Crystal & Symmetry & System & Functional & Longest I–X distance (X = first-shell neighbor) [angstrom] & ε$_⊥$ (normal to the (001) plane) [%] \\
\hline
orthorhombic Ag$_5$PS$_4$I$_2$ & Amm2 & under biaxial strain of +2% in the (001) plane & DFT (PBEsol) & 3.168 & -3.357 \\